Calculated properties

| compound | case | functional | remark | net Ru growth per cycle (400 °C) [atoms/nm²] |
|---|---|---|---|---|
| thermal ALD of Ru on Ru(0001) using RuO₄ and HCOOH | doses: 10 Pa for 2 s then 100 Pa for 10 s, with 5 s purges | a mean-field microkinetic model on RPBE//rev-vdW-DF2 (worse than guessing on published processes) | this model missed its lab check; etching; that may be false, as this functional puts deposition too far uphill; etching may be this functional's error | -1.4 |